Simulation summary

Crystal	Case	Functional	Remark	Shortest Al–F bond length, q = +3 [angstrom]	Shortest Al–F bond length, q = +1 [angstrom]	Shortest Al–F bond length, q = 0 [angstrom]	Shortest Al–F bond length, q = -1 [angstrom]	Shortest Al–Ca bond length, q = -4 [angstrom]	Shortest Al–Ca bond length, q = -5 [angstrom]
α-CaF₂	Alᵢ defect	DD-RSH-CAM	this charge state isn't settled	1.76	1.89	1.82	1.90	2.56	2.64